- Cd3ZnS3Te (P3m1): PET-OMat-S (machine-learned potential) G_Hill 15.81 GPa, E_Hill 42.74 GPa, second-order elastic constant C11 65.19 GPa, second-order elastic constant C12 36.67 GPa, second-order elastic constant C13 35.49 GPa, second-order elastic constant C33 90.75 GPa
- NbW2Sb (No. 131): PET-MAD-S 1.6 (machine-learned potential) G_Hill 93.29 GPa, E_Hill 244.4 GPa, second-order elastic constant C11 424.4 GPa, second-order elastic constant C12 116.3 GPa, second-order elastic constant C13 116.8 GPa, second-order elastic constant C33 383.8 GPa
- BiK2YSeS3 (No. 6): PBEsol G_Hill 25.68 GPa, E_Hill 64.03 GPa, Hill-averaged Poisson ratio 0.247, longitudinal wave speed cL in a polycrystal 4.214 km s⁻¹, S-wave velocity of the polycrystalline material 2.443 km s⁻¹
- TaNi2Si2 (I4/mmm): MACE-MPA-0 (machine-learned potential) G_Hill 45.90 GPa, E_Hill 126.1 GPa, second-order elastic constant C11 184.1 GPa, second-order elastic constant C12 164.6 GPa, second-order elastic constant C13 137.1 GPa, second-order elastic constant C33 251.8 GPa